Calculated properties

At the r2SCAN+rVV10 level, C₁₂H₆O₂S₂ [P2₁/c] shows a G-modulus of 6.2 GPa, a tensile modulus of 16.2 GPa, a ν of 0.30, a ρ of 1.70 g cm⁻³, a bulk modulus B of 12.4 GPa and a universal anisotropic index of 4.9. According to r2SCAN+rVV10, La₂PS [Pmmn] has an average partial charge on lanthanum by Bader partitioning of 1.65 e, an average partial charge on phosphorus by Bader partitioning of -1.82 e and an average partial charge on sulfur by Bader partitioning of -1.48 e. According to r2SCAN, Ni₇Pd₅ [C2/m] has a plasma frequency ω_p of 5.26 eV, an RMS Fermi velocity of 3.83 ×10⁵ m/s, a product of resistivity and mean free path of 9.45 ×10⁻¹⁶ Ω m², a smallest principal plasma frequency of 4.46 eV, a maximum plasma frequency of 6.19 eV and a resistivity scaling figure of merit ρλ for the best axis of 6.25 ×10⁻¹⁶ Ω m². At the r2SCAN+U+rVV10 level, Tl2MnSnCl6 [R-3] shows an E_f of -1.3 eV per atom. According to r2SCAN+rVV10, La₃Mg₂Sb₆ [C2/m] has an average volume per atom of 30 Å^3/atom. At the r2SCAN level, Ti₂Pd₄Pt [C2/m] shows a calculated E_g^SOC of 0.00 eV. At the r2SCAN level, SrIr6Si4 [P-6m2] shows an average partial charge on strontium by Bader partitioning of 1.36 e, an average partial charge on iridium by Bader partitioning of -0.97 e and an average partial charge on silicon by Bader partitioning of 1.11 e. According to r2SCAN, Y₆FeGa₂ [P6̄2m] has an elastic tensor component C11 of 85.1 GPa, an elastic tensor component C12 of 42.0 GPa, an elastic tensor component C13 of 43.2 GPa, an elastic tensor component C33 of 81.9 GPa and an elastic tensor component C44 of 40.5 GPa.